At the PBE level, ordered PbS0.5Se0.5 (space group R-3m, #166) shows a C33 of 74.38 GPa, a C44 of 41.50 GPa, a ν_VRH of 0.259, an isotropic aggregate VP of 3.392 km s⁻¹, a vt (polycrystal) of 1.935 km s⁻¹ and a Debye temperature derived from elastic moduli of 209.5 K.